DFT results

Compound	System	Method	Remark	¹¹⁵In nuclear quadrupole coupling constant (C_Q) [MHz]	Quadrupolar asymmetry parameter η$_Q$
amorphous InGaZnO$_4$	In atom (neighbours O at 2.05, 2.06, 2.13 and 2.39 Å; H at 1.91 Å; nearest metal Zn at 3.17 Å; 1.86 Å from the defect) at an O vacancy holding one H (charge +1; as H on metal; the missing O was bonded to 3 In and 1 Ga; nearest metals In at 1.9 Å, In at 2.1 Å, Ga at 2.4 Å, In at 2.4 Å and Ga at 3.3 Å)	LAK on r2SCAN geometries	such values missed their lab check, which had only other elements; a learned potential made the glass; includes a lasting rearrangement of the glass	271	0.77